Simulation summary

According to RPBE ΔSCF on r²SCAN+rVV10 geometries, a C atom (in C3H9Si; bonded to 3 H and Si; one of 3 alike) of reacted SiMe3Cl (split into C3H9Si (on O) and Cl (on Mo)) on Mo(110)-(2×1) with 0.5 ML of O in threefold hollow sites (surface coverage 0.89 nm⁻²) (remark: its lab check passed, but had no case like this; other products may be lower) has a core-level C 1s binding energy (from the Fermi level, calibrated to one measured line) of 284.12 eV.